Calculated properties

Task: estimate the vdW-DF-cx result for ReSeS in C2/c, no. 15.
Answer: calculated monolayer E_g,dir − E_g 0.03 eV, depth of the highest occupied state below the vacuum level in an isolated layer 5.37 eV, work function difference ΔΦ between the two faces of a free-standing layer 0.00 eV, calculated ΔE_g (free-standing 1L − bulk) 0.15 eV and areal magnetization of an isolated monolayer 0 μB per nm²

Task: estimate the r²SCAN+rVV10 result for Ge5P12Se5 in P21/m, no. 11.
Answer: calculated monolayer E_g,dir − E_g 0.10 eV, depth of the highest occupied state below the vacuum level in an isolated layer 5.88 eV, work function difference ΔΦ between the two faces of a free-standing layer 0.00 eV, calculated ΔE_g (free-standing 1L − bulk) 1.18 eV and areal magnetization of an isolated monolayer 0 μB per nm²